Calculated properties

Formula  Case  Theory  Remark  Cation effective charge over the full polar displacement [e]
SnS-type monolayer Sn2STe with Sn and S in the upper half and Sn and Te in the lower half  relaxed from a polar start  PBEsol  not checked against measurements  4.7